According to PBEsol on rescaled r²SCAN geometries, (111) cleavage through a layer of substitutional Ru on Cu sites in cubic Cu (space group Fm-3m) (9.04 Ru per nm² or 1 per 2 primitive cells of the plane, neutral cell, cut between atomic planes 2.06 Å apart) (remark: not checked against measurements) has a change in work of separation per Ru solute atom vs. the undoped crystal, without surface relaxation of 0.27 eV, a critical stress σ_c for rigid cleavage, estimated at the r²SCAN peak-stress opening of 27.2 GPa and a relative change in peak traction compared with the pure crystal, estimated at the r2SCAN peak opening of 15.3 %.